Calculated properties

[TASK on r²SCAN geometries] Tl-substituted 4H-SiC (P63mc, 6.25% of C atoms replaced, dopant density 3.0×10²¹ cm⁻³), neutral dopant in a periodic supercell, hexagonal site with 4 Si neighbors, undoped r2SCAN lattice parameters, 3m site symmetry, without SOC (remark: not checked against measurements; the structure may be peculiar to so small a cell; another form is close in energy, and other methods may prefer it): computed mean energy of the third-lowest impurity band in the gap (above the valence band edge) = 2.75 eV, computed bottom of the third-lowest impurity band in the gap (above the valence band edge) = 2.25 eV, computed top of the third-lowest impurity band in the gap (above the valence band edge) = 3.50 eV, filling of the third-lowest impurity band in the gap = 50 %, share on Tl of the third-lowest impurity band in the gap = 31 %, share on Tl's neighbors of the third-lowest impurity band in the gap = 25 %